DFT results

H2(ads) on F-precovered Ir(211) with an F areal density of 14.6 × 10^14 cm⁻², 1.09 nm² cell / optB88-vdW//rev-vdW-DF2 (remark: the same calculation in rev-vdW-DF2 missed its lab check on clean surfaces; the layer has a lower arrangement that the search missed) / energy of adsorption (negative = exothermic) -0.09 eV
HCOOH* dissociation to CHOH* + O* on (CH3)3CN/Mo(110) with 2.9 (CH3)3CN species/nm², 1.75 nm² cell / rev-vdW-DF2 / O–C distance in the transition state, breaking bond 1.77 Å / absolute value of the transition-state imaginary frequency, frozen slab 458 cm^-1 / q_Bader(ads) at the TS -1.24 e / ZPE correction to the forward barrier -0.05 eV
near-interfacial V_Si center in a Si3N4-on-Si(001) stack, 1.2 Å into the Si from interface 1 / r²SCAN (remark: one site in one model; shallow levels aren't counted; includes a wider rearrangement of the stack; the carrier is trapped on other atoms nearby; its rebonding leaves an atom further out short of a bond) / stable charge state at the Si VBM 0.00 e / thermodynamically stable charge state for E_F at the Si CBM -1 e
Sn_Ga substitutional defect near the amorphous SiO2–amorphous InGaZnO4 interface, model 2, 3.9 Å into the amorphous InGaZnO4 from interface 1, at a site bonded to 4 O / HISS (remark: one site in one model; shallow levels aren't counted) / stable charge state across the a-InGaZnO4 band gap 1 e
conversion of adsorbed Ru(C2H5)Cl3 and adsorbed hydrogen into adsorbed RuCl3 and adsorbed C2H6 on Al/Ru-terminated RuAl(110) / harmonic transition-state theory on rev-vdW-DF2 (remark: this method missed its lab check on barriers; the saddle is only one stage's, and another may be higher; DFT didn't follow the whole path) / log10 of the forward rate coefficient in s⁻¹ per surface site at 200 °C, for unit coverages of the reactants 3.9 / log10 of the forward rate coefficient in s⁻¹ per surface site at 300 °C, for unit coverages of the reactants 5.6 / log10 of the forward rate coefficient in s⁻¹ per surface site at 400 °C, for unit coverages of the reactants 6.8 / base-10 logarithm of the per-site reverse rate constant in s⁻¹ at 300 °C and unit coverages 9.6
bare 4H-SiC(11-20), N atom (bonded to 2 H and C, and to Si of the surface) of intact adsorbed aniline, coverage 0.93 per nm² / r²SCAN+rVV10 / d_min(N–H) 1.02 Å / maximum bond distance r_max(N–H) 1.04 Å / bonded N–C distance 1.55 Å / N(adsorbate)-Si(surface) bond distance 1.98 Å / z coordinate relative to the highest non-hydrogen atom of the slab without adsorbate 1.3 Å
amorphous Ga-Zn mixed oxide with a molar Ga-to-Zn ratio of 1:1, Zn atom (bonded to 4 O at 1.92 to 2.01 Å), defect-free, quenched sample 6 / r²SCAN with semicore states (remark: such values missed their lab check; a learned potential made the glass) / ⁶⁷Zn C_Q -15.1 MHz
zinc-blende InAs [F-43m], O on As's site, charge +1 / r²SCAN + T-matrix (remark: not checked against measurements; the defect's scattering is probably a little low; a charged defect's resonance can depend on the cell's size; the host's gap nearly or wholly closes in this functional; rough, as an atom is too loosely held to be harmonic) / f_res,min from the phonon scattering phase shifts, sharp or broad resonance 0.66 THz
reaction SiH3N(CH3)2* → N(CH3)2* + SiH3* on Ni-terminated δ-Ni2Si(100) (axes b < a < c) precovered with 13.4 Si per nm², 1.05 nm² cell / rev-vdW-DF2 (remark: this method missed its lab check on clean surfaces' barriers; the surface itself rearranges; it binds differently on the clean surface) / transition-state destabilisation relative to the clean surface, both energies referenced to the gas (positive = less stable) 0.89 eV
monoclinic zirconium oxide, Sr(Zr)-Cl(O) pair, charge +4, at a 3-fold site of O, C1 symmetry, atom: the defect's Cl, with 2 O, 3 Zr and 1 Sr as neighbours / RPBE at r²SCAN's lattice / highest local vibrational mode (LVM) frequency with only this atom allowed to move 459 cm^-1
lead monoselenide(100) [Fm-3m, #225], 15.4 Å slab, relaxed in the 1×1 cell, cut between atomic planes 3.09 Å apart, with Pb and Se outermost on both sides / r²SCAN (remark: may be a surface state) / ionization potential (IP) of the highest occupied state 4.66 eV
C_Se substitution with a neighbouring V_Se on the far side of free-standing 1L 2H-MoSe2 / r²SCAN+rVV10 (remark: a lower bound, as the guest's own compounds aren't counted; not checked against measurements) / neutral-defect formation energy (molybdenum-rich, C from graphite) 2.78 eV / neutral-defect formation energy (selenium-rich, C from graphite) 4.82 eV
the gas-phase ligand exchange NiCl2 + SiH2Cl2 → NiHCl + SiHCl3 / transition-state theory with Eckart tunneling on ωB97M-V//ωB97X-D3(BJ) (ωB97X-V for some structures) (remark: not checked against measurements) / log₁₀ reaction probability per collision (100 °C, high-pressure limit) -9.5 / log₁₀ reaction probability per collision (200 °C, high-pressure limit) -8.5 / log₁₀ reaction probability per collision (300 °C, high-pressure limit) -7.8 / log₁₀ reaction probability per collision (400 °C, high-pressure limit) -7.3
surface-fluorinated monoclinic HfO2(-111) (F coverage: 18.3 atoms/nm²), reaction HfBr3* + F* + SiBr4(g) → HfBr4* + SiFBr3(g) at a top Hf atom (originally bonded to 6 F; already out on the surface, 6.3 Å from its lattice site), in a rebuilt form of the surface, 1.31 nm² cell / HSE06-D3(BJ)//r²SCAN+rVV10 (remark: not checked against measurements; a state may be metastable; the surface has many rebuilt forms, and lower ones may exist; the surface is metastable, as it has a lower form) / ΔE of ligand uptake -0.07 eV
beta-Ga2O3 [C2/m], Tc on Ga's site, charge +2, spin 1, on the Ga site with 6 O at a mean 2.00 Å, about C1 symmetry, nucleus: Ga with 6 O at 1.91 to 2.18 Å, 3.17 Å from the atom with the most spin / r²SCAN on HSE06 geometries / ⁶⁹Ga quadrupolar coupling constant C_Q 12.4 MHz / spin density integrated over the atom's Voronoi cell 0.007 electrons
Bi3SbTe6 [R-3m], F on Te's site, an ordered alloy, on the 3a site with 6 Bi neighbours at a mean 3.26 Å, with the pure elements as reservoirs / HSE06 (remark: not checked against measurements) / defect formation energy at mid-gap -1.94 eV / most stable charge state with the Fermi level at midgap 1 e / formation energy (charge +1, Fermi level at VBM) -2.30 eV / formation energy (charge -1, Fermi level at VBM) -1.06 eV
Ba-doped antipolar orthorhombic Pbca Hf0.75Zr0.25O2 with 6.25% Ba on the cation sites and 3.12% charge-compensating O vacancies on the O sites, stress-free, one quasi-random Hf23Zr7Ba2O62 cell / LDA (remark: not checked against measurements) / shortest lattice parameter of the pseudocubic cell 4.952 Å / second-longest pseudocubic lattice parameter 5.067 Å / max(a_pc, b_pc, c_pc) 5.229 Å
aqueous oxalic acid attack breaking the Ga-N bond of Ga(OH)2(H2O)-NHGa(OH)2(H2O) (GaN cluster model), 3 further explicit waters, etchant at 1 mol/L, a path on which the metal first binds the new group / PBE0-D3(BJ)/SMD//B3LYP-D4 (remark: this method missed its lab check; rough, as its top isn't a saddle; the metal has fewer neighbors than in many solids, so may react far more easily than its film; the metal may hold too few waters; ωB97M-V's barriers on metals are below measured ones; forms with a further bridge, which can be much lower, were left out) / base-10 logarithm of the per-bond Eyring rate in s⁻¹ at 25 °C and an etchant concentration of 1 mol L⁻¹ -0.6
tetragonal barium titanium oxide [P4mm, #99], Er(Ba) / DD-RSH-CAM (remark: the perfect host is probably unstable at 0 K; this method missed its lab check on levels) / emission bandwidth at 300 K for hole capture by a center of charge 0 0.74 eV
ScCl3 adsorbed on the CH3-precovered (8.6 nm⁻²), Al/Sc-terminated Al3Sc(111) surface, 1.16 nm² cell / rev-vdW-DF2 (remark: this method missed its lab check on clean surfaces; the layer rearranges into a higher form than its reference, and a lower one may exist; it binds differently on the clean surface) / E_ads − E_ads(clean surface), positive if weaker 1.56 eV
diamond (Fd-3m) with B on 3.12% of the C sites (5.5×10²¹ cm⁻³), periodic array of neutral dopants, at the undoped r2SCAN lattice, no spin-orbit coupling / HSE06 on r²SCAN geometries (remark: not checked against measurements; the Fermi level is uncertain) / Fermi level position below the valence band maximum 0.802 eV / E_C − E_F 5.787 eV
Σ27 (115)[1-10] symmetric tilt grain boundary in bcc Ta / r²SCAN (remark: this method missed its lab check; may depend on the cell's size) / grain boundary energy per unit area 1.492 J/m² / excess volume per unit interface area 0.28 Å
gallium mononitride [P63mc, #186], primary Ga recoil, wurtzite structure, bonded to 4 N, 192-atom cell at 0 K, kicked about 3° off [000-1], 69° from pointing at a bonded neighbour, on a line that passes 0.2 Å from the N atom 3.2 Å ahead, one trajectory after a recoil of 51.4 eV / PBEsol on r²SCAN geometries (remark: not checked against measurements) / stored energy of the relaxed damage 5.84 eV
diamond-cubic Ge [Fd-3m], Ta on Ge's site, charge +1, Ta relaxed off the site, like an interstitial beside a vacancy, no free-carrier scattering, 1e20 defects/cm³ / PBEsol (partly with r²SCAN force constants) + T-matrix and Boltzmann transport (remark: the same calculation in r2SCAN missed its lab check on dopants that give free carriers; from a small supercell, whose images affect the defect strongly; the host's gap nearly or wholly closes in this functional; the force constants are rough; sensitive to a small gap between the defect's levels) / mean phonon-defect scattering rate at 0.5 THz (force-constant perturbation only) 0.19 ns⁻¹ / mean phonon-defect scattering rate at 1 THz (force-constant perturbation only) 18 ns⁻¹ / mean phonon-defect scattering rate at 1.5 THz (force-constant perturbation only) 41 ns⁻¹ / mean phonon-defect scattering rate at 2 THz (force-constant perturbation only) 100 ns⁻¹ / mean phonon-defect scattering rate at 3 THz (force-constant perturbation only) 140 ns⁻¹ / mean phonon-defect scattering rate at 4 THz (force-constant perturbation only) 240 ns⁻¹